DFT results

SnGe2S3Se3 [P31m], 2D slab, 2 layers / HSE06@PBE (remark: doubtful) / electron affinity χ: 5.20 eV
hafnium oxide (HfO2) [P4_2/nmc], (100) surface, 19.7 Å film / vdW-DF-cx / electron affinity χ: 1.93 eV; vs lab value: HfO2 (phase not stated): electron affinity = 2.5 eV
GaAlN2 [P3m1], (11-20) surface, 7.9 Å film / PBE0@PBE / electron affinity χ: 2.94 eV
Ge3Si [P63mc], (10-10) surface, 3.4 Å film, hydrogen-capped / LDA / electron affinity χ: 3.33 eV
monoclinic GaAlO3(100) slab, 11.5 Å film / PBE0@PBE / electron affinity χ: 2.57 eV
In3AsSb2(010) slab [Imm2], 13.5 Å film / PBE / electron affinity χ: 4.31 eV
ordered InSe0.5S0.5 [R3m], 2D slab, 3 layers / PBE0@PBE (remark: doubtful) / electron affinity χ: 4.53 eV
BaSeS(010) slab [Cc], 7.4 Å film / PBE+D3 / electron affinity χ: 2.78 eV
ordered Si0.5Ge0.5(100) slab [Pmma], 7.9 Å film, hydrogen-capped / PBE / electron affinity χ: 3.33 eV
TiAsCl [P3m1], sheet, 3 layers / HSEsol (remark: doubtful) / electron affinity χ: 4.15 eV
Ge2SiN4(010) slab [P2_1/m], 6.0 Å film / LDA / electron affinity χ: 5.06 eV
platinum diselenide (PtSe2), 2D slab / HSE06 (remark: doubtful: the k-points may have missed a band edge, or a crossing of bands) / electron affinity χ: 4.21 eV
GeTiO3 [R-3], 2D slab, 1 layer / MS2 / electron affinity χ: 3.88 eV
InGaAlSb3(010) slab [Imm2], 8.9 Å film / LDA / electron affinity χ: 4.07 eV
BeCl2 [P-3m1], sheet, 1 layer / HSE06 / electron affinity χ: 1.17 eV
Sn2SSe [Pmn21], (100) surface, 4.1 Å film / PBE / electron affinity χ: 4.03 eV